| Crystal | Case | Functional | Remark | Ru 3d5/2 core-level binding energy (CLBE, Fermi-level reference, aligned to one measured peak) [eV] | XPS chemical shift of Ru 3d5/2 from the substrate component [eV] |
|---|---|---|---|---|---|
| pristine ruthenium (0001) substrate | surface Ru atom (bonded to 9 Ru, and to 2 C of the adsorbate; level with the adsorbate-free surface's top heavy atom) beside reacted PhSH (split into C6H5S (on Ru) and H (on Ru)), adsorbate coverage of 0.99 per nm² | RPBE ΔSCF on r2SCAN+rVV10 geometries | its lab check passed, but had no case like this; other products may be lower | 279.76 | -0.23 |